Within LC-ωPBE-D3(BJ)/SMD//B3LYP-D4, Si-C scission of Si(OH)<sub>3</sub>-C<sub>6</sub>H<sub>5</sub> by OH⁻ in water, modelling a low-k film before or after plasma exposure (3 additional explicit H₂O, etchant at 1 mol L⁻¹, associative reaction path) (remark: this method missed its lab check; B3LYP-D4 and ωB97M-V disagree, so the saddle may be misplaced) is found to have a Gibbs energy barrier at 25 °C (largest rise from the reactants or any minimum reached first) of 129.6 kJ/mol and a log10 of the Eyring rate per bond in s⁻¹ (25 °C, 1 mol/L of etchant) of -9.9.
the aqueous cleavage of the Si-Si bond of SiH2(NH2)-SiH3 (a cluster model of silicon-rich nitride) by water (associative mechanism in pure water, 3 extra explicit H2O, alternative to the lowest-energy path found) was studied in LC-ωPBE-D3(BJ)/SMD//B3LYP-D4 (remark: this method missed its lab check), where its Gibbs energy barrier at 25 °C (largest rise from the reactants or any minimum reached first) equals 90.1 kJ/mol.
the aqueous cleavage of the Si-C bond of Si(OH)-CH2 at a corner of the cage Si4(CH2)6, whose other corners bear H (a cluster model of SiC) by acid hydrolysis with H3O⁺ (plus 3 explicit H2O, etchant conc. 1 M, proceeding directly with no adduct on a path other than the lowest found) was studied in ωB97M-V/SMD//B3LYP-D4 (remark: this method missed its lab check; probably too high, as the hydronium must stay beside the bond), where its Gibbs energy barrier at 25 °C (largest rise from the reactants or any minimum reached first) equals 166.3 kJ/mol.
the silicon nitride wet-etch step in which aqueous HF with H<sub>3</sub>PO<sub>4</sub> breaks the Si-N bond of the model cluster Si(NH<sub>2</sub>)F<sub>2</sub>-NHSiH<sub>3</sub> (3 additional explicit water molecules, 1 M preassociated etchant, associative pathway) was studied in ωB97M-V/SMD//B3LYP-D4 (remark: this method missed its lab check; probably overstates the barrier, as another protonated group would leave first; ωB97M-V's Si-N barriers are far below those from measured etch rates), where its Gibbs energy barrier at 25 °C (largest rise from the reactants or any minimum reached first) equals 86.5 kJ/mol and its log10 of the Eyring rate per bond in s⁻¹ (25 °C, 1 mol/L of preassociated etchant) equals -2.4.
Within r²SCAN-D4/SMD//B3LYP-D4, the cleavage of the Si–O bond in Si(OH)F<sub>2</sub>-OH by aqueous H<sub>2</sub>F<sub>3</sub>⁻ (3 additional explicit H₂O, etchant at 1 mol L⁻¹, associative reaction path) (remark: this method missed its lab check) is found to have a Gibbs energy barrier at 25 °C (largest rise from the reactants or any minimum reached first) of 31.0 kJ/mol and a log10 of the Eyring rate per bond in s⁻¹ (25 °C, 1 mol/L of etchant) of 7.4.
Si–Ge oxidation by HOCl(aq) in SiGe modeled as the SiH<sub>2</sub>(GeH<sub>3</sub>)-GeH<sub>3</sub> cluster (oxidation by a one-step mechanism, 1 mol dm⁻³ etchant, 3 explicit water molecules added) was studied in r²SCAN-D4/SMD//B3LYP-D4 (remark: this method missed its lab check; only the oxidant's O transfer was searched, and its Cl transfer may be much faster; ωB97M-V's barriers for Ge and SiGe are far above those from measured etch rates), where its Gibbs energy barrier at 25 °C (largest rise from the reactants or any minimum reached first) equals 68.0 kJ/mol and its log10 of the Eyring rate per bond in s⁻¹ (25 °C, 1 mol/L of etchant) equals 0.9.
Within ωB97M-V/SMD//B3LYP-D4, rupture of the Si-O bond in Si(OH)<sub>3</sub>-OC(O)CH<sub>3</sub>, a deposited SiO<sub>2</sub> cluster model, by OH⁻ (aq) (3 additional explicit H₂O, etchant at 1 mol L⁻¹, alternative pathway (associative) rather than the lowest found) (remark: this method missed its lab check) is found to have a Gibbs energy barrier at 25 °C (largest rise from the reactants or any minimum reached first) of 56.0 kJ/mol.
Si(SiH<sub>3</sub>)<sub>3</sub>-H + HF (Si-H cleavage in water, Si cluster model) (plus 4 explicit H2O, etchant conc. 1 M, proceeding directly with no adduct on a path other than the lowest found) was studied in ωB97M-V/SMD//B3LYP-D4 (remark: this method missed its lab check), where its Gibbs energy barrier at 25 °C (largest rise from the reactants or any minimum reached first) equals 99.2 kJ/mol.
Within ωB97M-V/C-PCM//B3LYP-D4, water attack on the Si-O bond of Si(OH)<sub>3</sub>-OH, assisted by H<sub>2</sub>SO<sub>4</sub>, in aqueous solution (3 additional explicit water molecules, 1 M preassociated etchant, associative pathway) (remark: this method missed its lab check) is found to have a Gibbs energy barrier at 25 °C (largest rise from the reactants or any minimum reached first) of 56.2 kJ/mol and a log10 of the Eyring rate per bond in s⁻¹ (25 °C, 1 mol/L of preassociated etchant) of 3.0.
HF<sub>2</sub>⁻-induced Si–Si cleavage of SiH(SiH<sub>3</sub>)<sub>2</sub>-SiH<sub>3</sub> in water (cluster model for Si) (no added explicit water, 1 mol L⁻¹ etchant, alternative associative mechanism to the lowest-lying path found) was studied in r²SCAN-D4/SMD//B3LYP-D4 (remark: this method missed its lab check; with so few waters the barrier may be far off), where its Gibbs energy barrier at 25 °C (largest rise from the reactants or any minimum reached first) equals 89.8 kJ/mol.
Within ωB97M-V/C-PCM//B3LYP-D4, NH<sub>3</sub>-assisted hydrolysis of the Sn–O bond in the SnO<sub>2</sub> cluster model Sn(OH)<sub>3</sub>-OSn(OH)<sub>3</sub> in aqueous solution (hydrolysis reaction, 3 additional explicit waters, etchant concentration 1 mol/L) (remark: this method missed its lab check; the metal has fewer neighbors than in many solids, so may react far more easily than its film; the metal may hold too few waters; ωB97M-V's barriers on metals are below measured ones; forms with a further bridge, which can be much lower, were left out) is found to have a Gibbs energy barrier at 25 °C (largest rise from the reactants or any minimum reached first) of 45.9 kJ/mol and a log10 of the Eyring rate per bond in s⁻¹ (25 °C, 1 mol/L of etchant) of 4.7.
the aqueous-phase reaction of H2O with Ge(GeH<sub>3</sub>)(OH)<sub>2</sub>-GeH<sub>3</sub> (Ge cluster model) that breaks the Ge-Ge bond (direct pathway with no adduct intermediate, in pure water, 2 extra water molecules treated explicitly) was studied in LC-ωPBE-D3(BJ)/SMD//B3LYP-D4 (remark: this method missed its lab check; ωB97M-V's barriers for Ge and SiGe are far above those from measured etch rates), where its Gibbs energy barrier at 25 °C (largest rise from the reactants or any minimum reached first) equals 162.2 kJ/mol and its log10 of the Eyring rate per bond in s⁻¹ (25 °C, in pure water) equals -15.6.
Within ωB97M-V/SMD//B3LYP-D4, the aqueous cleavage of the In-O bond of In(OH)2(H2O)-OZn(OH)(H2O)2 (a cluster model of an oxide of In, Ga, Zn or Sn, such as IGZO or ITO) by water (+3 explicit H2O, pure H2O, hydrolysis) (remark: this method missed its lab check; the metal has fewer neighbors than in many solids, so may react far more easily than its film; the metal may hold too few waters; ωB97M-V's barriers on metals are below measured ones; forms with a further bridge, which can be much lower, were left out) is found to have a Gibbs energy barrier at 25 °C (largest rise from the reactants or any minimum reached first) of 31.5 kJ/mol and a log10 of the Eyring rate per bond in s⁻¹ (25 °C, in pure water) of 7.3.
W-O bond breaking by HF(aq) in WO<sub>3</sub> modeled as a WO<sub>2</sub>(OH)-OWO<sub>2</sub>OH cluster (4 additional explicit water molecules, 1 M etchant, pathway in which the metal first binds the incoming group) was studied in ωB97M-V/SMD//B3LYP-D4 (remark: this method missed its lab check; the metal has fewer neighbors than in many solids, so may react far more easily than its film; the metal may hold too few waters; ωB97M-V's barriers on metals are below measured ones; forms with a further bridge, which can be much lower, were left out), where its Gibbs energy barrier at 25 °C (largest rise from the reactants or any minimum reached first) equals 56.6 kJ/mol and its log10 of the Eyring rate per bond in s⁻¹ (25 °C, 1 mol/L of etchant) equals 2.9.
neutral aqueous hydrolysis of GeH<sub>2</sub>(SiH<sub>3</sub>)–OH (a cluster mimicking SiGe) at the Ge–O bond (3 additional explicit water molecules, pure water, associative mechanism) was studied in r²SCAN-D4/SMD//B3LYP-D4 (remark: this method missed its lab check), where its Gibbs energy barrier at 25 °C (largest rise from the reactants or any minimum reached first) equals 90.7 kJ/mol and its log10 of the Eyring rate per bond in s⁻¹ (25 °C, in pure water) equals -3.1.
the wet-etch step in which H<sub>3</sub>PO<sub>4</sub> in water breaks the Ge-F bond of Ge(OH)<sub>3</sub>-F (3 additional explicit H₂O, etchant at 1 mol L⁻¹, associative reaction path) was studied in ωB97M-V/SMD//B3LYP-D4 (remark: this method missed its lab check), where its Gibbs energy barrier at 25 °C (largest rise from the reactants or any minimum reached first) equals 45.5 kJ/mol and its log10 of the Eyring rate per bond in s⁻¹ (25 °C, 1 mol/L of etchant) equals 4.8.